Simulation summary

Calculations on LiMnF₃ (space group Cc, no. 9) with r2SCAN+U yield a volumetric mass density of 3.55 g cm⁻³ and a formation energy with respect to competing phases of 27 meV atom⁻¹. In the lab, VB2 (P6/mmm) shows a density of 5.1 g/cm³ (hexagonal, theoretical density) and a cohesive energy of 6.43 eV per atom (hexagonal, atomization energy from thermochemical data at 298 K). Calculations on hexagonal VB₂ with r²SCAN yield a volumetric mass density of 5.18 g cm⁻³, a formation energy with respect to competing phases of -61 meV atom⁻¹, a cohesive energy of the solid of 6.46 eV/atom and a DOS at EF of 0.39 per eV per atom.